Simulation summary

Ga2InScO6 (space group No. 146), uniaxial strain ε = +2% along [1-100]; DFT-PBEsol; calculated Eg^dir: 2.853 eV
MgCaSi2O6 diopside, biaxially strained by +2% in the (001) plane; DFT-r2SCAN; directionally averaged hole effective mass (harmonic mean): 1.899 m₀